Simulation summary

formula; system; theory; remark; log10(kd/s⁻¹) for desorption at 200 °C; log10(kd/s⁻¹) for desorption at 300 °C; log10(kd/s⁻¹) for desorption at 400 °C
MoOBr4 on Si-terminated Mo3Si(110); -; detailed balance with unit sticking on RPBE//rev-vdW-DF2; the same calculation in rev-vdW-DF2 missed its lab check on binding energies; -1.1; 2.2; 4.5
cyclic surface species [C(CH2CH3)(SiH3)CHCHCHCH] on the Si termination of CoSi2(111); -; detailed balance with unit sticking on rev-vdW-DF2; this method missed its lab check on binding energies; 11.4; 12.4; 13.0
CH3C(O)CHCCH2 on Al/Ir-terminated IrAl(110); -; detailed balance with unit sticking on optB88-vdW//rev-vdW-DF2; the same calculation in rev-vdW-DF2 missed its lab check on binding energies; -8.8; -3.9; -0.4
C2H6 adsorbed on Ru(10-15); -; detailed balance with unit sticking on r2SCAN+rVV10//rev-vdW-DF2; the same calculation in rev-vdW-DF2 missed its lab check on binding energies; 7.9; 9.0; 9.8
MoOBr adsorbed on Si-terminated hexagonal MoSi2(10-11); -; detailed balance with unit sticking on r2SCAN+rVV10//rev-vdW-DF2; the same calculation in rev-vdW-DF2 missed its lab check on binding energies; -37.7; -27.8; -20.9
Al(CH3CH(CH2)CH3)I2* on Al-terminated Al3Ta(110); -; detailed balance with unit sticking on rev-vdW-DF2; this method missed its lab check on binding energies; -5.7; -1.6; 1.3
CH3CH2CH3 adsorbed on C54-TiSi2(111) with Si termination; -; detailed balance with unit sticking on r2SCAN+rVV10//rev-vdW-DF2; the same calculation in rev-vdW-DF2 missed its lab check on binding energies; 12.3; 12.6; 12.9
HCl(ads) on Co(0001); -; detailed balance with unit sticking on r2SCAN+rVV10//rev-vdW-DF2; the same calculation in rev-vdW-DF2 missed its lab check on binding energies; 10.9; 11.3; 11.5
Al(CH3CH(CH2)CH3)2Cl surface species on the Al-terminated (100) facet of RuAl; -; detailed balance with unit sticking on rev-vdW-DF2; this method missed its lab check on binding energies; -2.2; 1.5; 4.0
adsorbed cyclo[C(CH3)(SiI3)CHCHCHCH] on the Si-terminated PtSi(011) surface (axes b < a < c); -; detailed balance with unit sticking on rev-vdW-DF2; this method missed its lab check on binding energies; 0.5; 3.9; 6.2
SiI2 adspecies on the Si-terminated (011) surface of IrSi (cell axes b < a < c); -; detailed balance with unit sticking on r2SCAN+rVV10//rev-vdW-DF2; the same calculation in rev-vdW-DF2 missed its lab check on binding energies; -22.4; -15.4; -10.6
Mo/N-terminated β-Mo2N(001) with adsorbed CH3NCH2; -; detailed balance with unit sticking on optB88-vdW//rev-vdW-DF2; the same calculation in rev-vdW-DF2 missed its lab check on binding energies; -7.8; -3.3; -0.2
CF3CHO(ads) on Rh(111); -; detailed balance with unit sticking on optB88-vdW//rev-vdW-DF2; the same calculation in rev-vdW-DF2 missed its lab check on binding energies; 5.1; 7.4; 8.9
SiClI3 on Si-terminated NiSi2(111); -; detailed balance with unit sticking on optB88-vdW//rev-vdW-DF2; the same calculation in rev-vdW-DF2 missed its lab check on binding energies; 9.1; 10.4; 11.4
AlCl adsorbed on Mo(321); -; detailed balance with unit sticking on r2SCAN+rVV10//rev-vdW-DF2; the same calculation in rev-vdW-DF2 missed its lab check on binding energies; -27.8; -20.1; -14.8
Al(C2H5)2Cl on Al/Co-terminated CoAl(110); -; detailed balance with unit sticking on r2SCAN+rVV10//rev-vdW-DF2; "the same calculation in rev-vdW-DF2 missed its lab check on binding energies; the slab's lower magnetic state isn't used"; -2.8; 0.8; 3.3
Si(CH3)3(OC(CF3)(CHC(CF3)(O))) adsorbed on Cu(111); -; detailed balance with unit sticking on r2SCAN+rVV10//rev-vdW-DF2; the same calculation in rev-vdW-DF2 missed its lab check on binding energies; 3.3; 6.1; 8.1
cyclo[CH2CH2CH2CH2CH2] adsorbed on Ir(111); -; detailed balance with unit sticking on rev-vdW-DF2; this method missed its lab check on binding energies; 9.5; 10.6; 11.4
HMe-amd adsorbed on Ru/Si-terminated CsCl-type RuSi(110); HMe-amd: N,N'-dimethylacetamidine; detailed balance with unit sticking on optB88-vdW//rev-vdW-DF2; the same calculation in rev-vdW-DF2 missed its lab check on binding energies; 4.4; 6.7; 8.3
ZrBr3 adsorbed on Si-terminated ZrSi2(021) (axes c < a < b); -; detailed balance with unit sticking on rev-vdW-DF2; this method missed its lab check on binding energies; -19.8; -13.2; -8.6
AlClI2 on Al/Sc-terminated Al3Sc(111); -; detailed balance with unit sticking on optB88-vdW//rev-vdW-DF2; the same calculation in rev-vdW-DF2 missed its lab check on binding energies; -7.2; -3.1; -0.2
SiHCl3 on Si/Ti-terminated Ti5Si3(0001); -; detailed balance with unit sticking on rev-vdW-DF2; "this method missed its lab check on binding energies; the program warned about an electronic state"; -10.5; -5.7; -2.4
CoCp(CO)2 adsorbed on Co/Si-terminated CoSi(100); -; detailed balance with unit sticking on optB88-vdW//rev-vdW-DF2; the same calculation in rev-vdW-DF2 missed its lab check on binding energies; -5.3; -1.2; 1.6
RhCp(CO)2 adsorbed on Al/Rh-terminated RhAl(110); -; detailed balance with unit sticking on RPBE//rev-vdW-DF2; the same calculation in rev-vdW-DF2 missed its lab check on binding energies; 8.0; 9.8; 11.0
atomic Cl adsorbed on Ni-terminated δ-Ni2Si(100) (axes b < a < c); -; detailed balance with unit sticking on optB88-vdW//rev-vdW-DF2; the same calculation in rev-vdW-DF2 missed its lab check on binding energies; -22.6; -16.1; -11.6
SiF2 adsorbed on Si-terminated tetragonal WSi2(112); -; detailed balance with unit sticking on optB88-vdW//rev-vdW-DF2; the same calculation in rev-vdW-DF2 missed its lab check on binding energies; -1.4; 1.8; 4.0
CHCOH adsorbed on Ni(111); -; detailed balance with unit sticking on RPBE//rev-vdW-DF2; the same calculation in rev-vdW-DF2 missed its lab check on binding energies; -6.3; -2.1; 0.8
Al(CH3CH(CH2)CH3)I2* on Al-terminated Al3Ti(110); -; detailed balance with unit sticking on rev-vdW-DF2; "this method missed its lab check on binding energies; an adsorbate has partly split; some starts fell apart, so it may be short-lived"; -4.1; -0.3; 2.4
C6H6 on Si-terminated Mo5Si3(110); -; detailed balance with unit sticking on rev-vdW-DF2; this method missed its lab check on binding energies; 11.9; 12.8; 13.5
CH3C(CH2)CH3 adsorbed on Al-terminated γ-TiAl(110); -; detailed balance with unit sticking on rev-vdW-DF2; this method missed its lab check on binding energies; 10.9; 11.6; 12.2
SiF2(CH3)2(ads) on W(110); -; detailed balance with unit sticking on r2SCAN+rVV10//rev-vdW-DF2; the same calculation in rev-vdW-DF2 missed its lab check on binding energies; 10.3; 11.2; 11.9